Simulation summary

According to SOGGA, CsMgBiBr6 (P312, #149) (remark: doubtful) has a directional harmonic mean hole mass ⟨1/m_h*⟩⁻¹ of 5.998 m₀.

At the PBEsol level, B5PAs2Sb2 (Imm2, #44) (remark: doubtful: the gap is so narrow that the bands may be inverted) shows a directional harmonic mean hole mass ⟨1/m_h*⟩⁻¹ of 0.232 m₀.

According to PBEsol+D3(BJ), KGaGeSe2S2 (C2, #5) has a directional harmonic mean hole mass ⟨1/m_h*⟩⁻¹ of 1.416 m₀ and an energy of mixing ΔE_mix (reference states: KGaGeS4 and KGaGeSe4, both in space group I-4) of -0.234 meV/atom.

According to r2SCAN+D3(BJ), Mg2BrI3 (Pm, #6) has a directional harmonic mean hole mass ⟨1/m_h*⟩⁻¹ of 0.716 m₀.

At the BLYP level, AlNbO4 (F-43m, #216) (remark: doubtful) shows a directional harmonic mean hole mass ⟨1/m_h*⟩⁻¹ of 2.185 m₀.

At the rVV10 level, PtSBr2 (P21/m, #11) shows a directional harmonic mean hole mass ⟨1/m_h*⟩⁻¹ of 1.000 m₀, a Hill-averaged shear modulus G_H of 10.68 GPa, a VRH Young's modulus of 28.10 GPa and a Poisson's ratio ν_H in the Hill approximation of 0.316.

At the rev-vdW-DF2 level, Ba2CuAgO3 (Cm, #8) (remark: doubtful) shows a directional harmonic mean hole mass ⟨1/m_h*⟩⁻¹ of 3.423 m₀.

According to PBEsol, KN3 (P4/mmm) has a directional harmonic mean hole mass ⟨1/m_h*⟩⁻¹ of 1.961 m₀, a c11 of 39.72 GPa, a c12 of 5.16 GPa, a c13 of 10.55 GPa and a c33 of 92.54 GPa.

At the r2SCAN level, AgSeO3 (P21/m) (remark: doubtful) shows a directional harmonic mean hole mass ⟨1/m_h*⟩⁻¹ of 3.352 m₀.

At the vdW-DF2 level, IrPSe (P213, #198) shows a directional harmonic mean hole mass ⟨1/m_h*⟩⁻¹ of 0.666 m₀, a Hill-averaged shear modulus G_H of 91.80 GPa, a VRH Young's modulus of 223.4 GPa, a c11 of 290.8 GPa and a c12 of 51.76 GPa.

According to PBEsol, Ag2ScGaSSe3 (P1, #1) has a directional harmonic mean hole mass ⟨1/m_h*⟩⁻¹ of 0.833 m₀, a Hill-averaged shear modulus G_H of 11.40 GPa, a VRH Young's modulus of 32.02 GPa, a Poisson's ratio ν_H in the Hill approximation of 0.405 and a longitudinal sound velocity v_l (polycrystalline) of 3.748 km/s.

According to WC, MgAg2SiS4 (I-4, #82) has a directional harmonic mean hole mass ⟨1/m_h*⟩⁻¹ of 1.085 m₀.